crystal	case	theory	remark	result
Cl interstitial in amorphous In-Ga-Zn-O (In:Ga:Zn = 1:1:4)	mean over sites	DFT (r2SCAN)	a learned potential made the glass; not checked against measurements; a lower hop is often missed; one hop doesn't show how mobile it is	lowest single-hop migration barrier of Cl, charge -1 1.51 eV
F_i in amorphous InGaZnO4	mean over 3 sites with 2 In + 1 Zn around the defect's anion	hybrid DFT (HSE06)	a learned potential made the glass; not checked against measurements; a lower hop is often missed; one hop doesn't show how mobile it is	lowest single-hop migration barrier of F, charge -1 1.00 eV
interstitial O in amorphous In-Ga oxide (In:Ga = 3:1)	mean over 3 sites with 4 In around the defect's anion	hybrid DFT (HSE06)	a learned potential made the glass; not checked against measurements; it may sooner change its charge at some sites; a lower hop is often missed	lowest single-hop barrier (charge -2, the spare oxide ion moves on) 1.14 eV
a-Sn-Zn-O (Sn:Zn = 1:2) containing an H_i defect	mean over sites	hybrid DFT (HSE06)	a learned potential made the glass; not checked against measurements; in r2SCAN it would probably ionise first at some sites	minimum one-step diffusion barrier for H hopping between metal neighbors in the -1 charge state 0.98 eV